{"compound": "Ag6Cu", "space_group": "Immm", "method": "HSE", "atomic volume [Å³ per atom]": 17.0}
{"compound": "CoPd5", "space_group": "Cmmm, no. 65", "method": "PET-OMat-S (machine-learned potential)", "atomic volume [Å³ per atom]": 14.7}